Simulation summary

- biaxially strained (+1.5%) GaN(0001) with H termination outside the reaction site, reaction NH3(g) + CH3* → NH2* + CH4(g) (exchange with a surface group; the molecule's H atom bonds to the surface group's C atom, and the rest of the molecule stays on the surface) at a surface Ga atom, three-quarters of the surface atoms H-terminated, an adjacent Ga among them, A = 1.08 nm² per cell: HSE06-D3(BJ)//r²SCAN+rVV10 (remark: not checked against measurements) activation energy from the adsorbed state 1.57 eV, transition-state energy relative to the separated reactants -0.36 eV, energy barrier of the reverse surface reaction, from adsorbed products 0.27 eV
- bare Ta(110), reaction BuSH → SH* + C4H9* (BuSH = butanethiol), 1.23 nm² cell: optB88-vdW//r²SCAN+rVV10 (remark: r2SCAN+rVV10 missed its lab check on barriers; a lower path may exist) activation barrier from the adsorbed state 0.62 eV, transition-state energy relative to the separated reactants -1.15 eV
- otherwise hydrogen-covered Si<sub>0.5</sub>Ge<sub>0.5</sub>(001)-(2×1) surface, reaction Cl* + H* → HCl(g) (recombinative desorption) at the two atoms of one dimer (Si-Cl and Si-H), 2.46 nm² slab cell: RPBE//r²SCAN+rVV10 (remark: r2SCAN+rVV10 missed its lab check on barriers; no saddle was found; one random arrangement of the alloy) E<sub>a</sub> 2.42 eV
- a-Al<sub>2</sub>O<sub>3</sub> slab with 7.2 surface OH per nm², reaction Ru(PhEt)(Et-chd) → Ru(PhEt)* + Et-chd (Ru(PhEt)(Et-chd) = (1-ethyl-1,4-cyclohexadiene)(ethylbenzene)ruthenium), lateral cell area: 1.11 nm²: HSE06-D3(BJ)//r²SCAN+rVV10 (remark: r2SCAN+rVV10 missed its lab check on barriers; a lower path may exist; from a constrained structure, not a true saddle; one patch of a glass that a learned potential made; the slab has a lower form) activation barrier from the adsorbed state 2.61 eV, transition-state energy relative to the separated reactants 1.25 eV
- bridged organosilica glass (SiCOH) with 25% CH<sub>2</sub> and 75% O bridges (simulated as Si<sub>32</sub>C<sub>16</sub>O<sub>48</sub>H<sub>32</sub>), reaction Si-O + H2 → Si-H + H-O of one molecule with one Si-O bond, for the bond with the lowest-energy transition state found: r²SCAN+rVV10 (remark: barely checked against measurements; the glass is a bond-switching model; probably about 0.2 eV too low, to judge by coupled cluster on molecules) ΔE‡ relative to the molecule's lowest minimum beside the bond 2.28 eV
- α-cristobalite SiO<sub>2</sub>(101) with 4.9 Q3 silanols (single Si-OH) per nm², reaction O-H* + Ru(EtCp)(dmpd) → O-Ru(EtCp)* + Hdmpd (first ligand exchange; dmpd = 2,4-dimethylpentadienyl), 1.63 nm² slab cell: RPBE//r²SCAN+rVV10 (remark: r2SCAN+rVV10 missed its lab check on barriers) activation energy from the adsorbed state 1.36 eV, transition-state energy relative to the separated reactants 1.45 eV, energy barrier of the reverse surface reaction, from adsorbed products 0.34 eV, ΔE‡_overall, largest rise from any state to a subsequent one, desorption step included 1.45 eV
- Si(100)-(2×1), with one H on each dimer atom, etch step (*Si)SiF3 + HF(g) → *SiH + SiF4(g) (HF breaking the last Si-Si back bond; once the site has reacted with 2 HF), 1.18 nm² cell: ωB97M-V//r²SCAN+rVV10 (remark: r2SCAN+rVV10 missed its lab check on barriers) activation energy from the adsorbed state 1.70 eV, transition-state energy relative to the separated reactants 1.43 eV, transition-state energy relative to the adsorbed products 3.19 eV, max_(i<j) (E<sub>j</sub> − E<sub>i</sub>) along the reaction path, including desorption 1.70 eV
- amorphous AlF<sub>3</sub>, ligand transfer F* + SiHCl(CH3)2 → Cl* + SiHF(CH3)2, which hands Cl to a top Al atom (originally bonded to 5 F), lateral cell area of 1.39 nm²: HSE06-D3(BJ)//r²SCAN+rVV10 (remark: r2SCAN+rVV10 missed its lab check on barriers; a higher saddle may lie on the way; one site of one small amorphous model; the barrier may be largely the molecule's release from another site) activation energy from the adsorbed state 1.42 eV, transition-state energy relative to the separated reactants 0.27 eV, transition-state energy relative to the adsorbed products 0.74 eV
- amorphous Si3N4 with 4.3 NH2 and 4.3 NH per nm², reaction pyrrole → NC4H4* + H* (by N-H scission, opening one of the surface's Si-N bonds), 1.16 nm² cell: ωB97M-V//r²SCAN+rVV10 (remark: r2SCAN+rVV10 missed its lab check on barriers; a lower path may exist; its edge-sharing tetrahedra may be unusually reactive; one patch of a glass that a learned potential made; the slab has a lower form) activation barrier from the adsorbed state 1.60 eV, transition-state energy relative to the separated reactants 0.79 eV
- InP(100)-(2×2), ending in P dimers with one H each, etch step *In + *PH + HF(g) + HF(g) → *In-F + *PH-H + HF(g) (HF splitting its H-F bond over In and PH, with a second HF as the proton's relay), lateral cell area of 1.39 nm²: RPBE//r²SCAN+rVV10 (remark: not checked against measurements) activation energy from the adsorbed state 0.88 eV, transition-state energy relative to the separated reactants 0.35 eV, E<sub>a</sub>,reverse relative to an intermediate 0.81 eV
- ZnF<sub>2</sub> (110), ligand transfer F* + TiCl4 → Cl* + TiFCl3, which hands Cl to a top Zn atom (originally bonded to 5 F), lateral cell area of 1.65 nm²: ωB97M-V//r²SCAN+rVV10 (remark: r2SCAN+rVV10 missed its lab check on barriers; a lower path may exist; the saddle may be that of another motion) barrier height above an intermediate 1.31 eV, transition-state energy relative to the separated reactants -0.85 eV, E<sub>a</sub>,reverse relative to an intermediate 1.04 eV, max_(i<j) (E<sub>j</sub> − E<sub>i</sub>) along the reaction path, including desorption 1.73 eV
- clean Ge<sub>0.875</sub>Sn<sub>0.125</sub>(001)-(2×1), coherently strained to the Ge lattice constant (−1.9%), reaction SiH2Cl2(g) → SiHCl2* + H* (dissociative adsorption) at the two atoms of one dimer (bare Ge and bare Ge), 2.56 nm² slab cell: r²SCAN+rVV10 (remark: this method missed its lab check on barriers; one random arrangement of the alloy) activation energy from the adsorbed state 0.48 eV, transition-state energy relative to the separated reactants 0.07 eV, reverse barrier 1.72 eV, overall reaction barrier, maximum energy rise from any state to a subsequent state 0.48 eV